1. monoclinic HfO2 (P21/c), Nb_Hf-C_O associate, charge 0, spin 1/2, on the O site with 4 Hf at a mean 2.20 Å, about C1 symmetry, nucleus: Hf with 6 O at 2.03 to 2.28 Å and 1 C at 2.26 Å, 2.26 Å from the atom with the most spin: PBEsol on HSE06 geometries (remark: hardly checked against measurements for such a metal; this charge is never the stable one; the isotropic part lacks core polarization) isotropic ¹⁷⁷Hf hyperfine coupling a 26.9 MHz, axial ¹⁷⁷Hf hyperfine coupling b (A∥ = a + 2b) 4.34 MHz